Calculated properties

LDA predicts that C₂₄H₂₀Si (P4̄2₁c) has a theoretical lowest direct band-gap energy E_dir of 4.083 eV.
HSE06 predicts that ordered MgS₀.₅Se₀.₂₅Te₀.₂₅ (I4̄2m) has a theoretical lowest direct band-gap energy E_dir of 3.185 eV.
SG4 gives C₁₀H₄Br₂N₄S₄ (P2₁/c) a theoretical lowest direct band-gap energy E_dir of 1.308 eV.
r2SCAN+D3(BJ)-ATM gives C₁₀H₄Br₄N₂ (Cc) (P = 6 GPa) a theoretical lowest direct band-gap energy E_dir of 3.153 eV.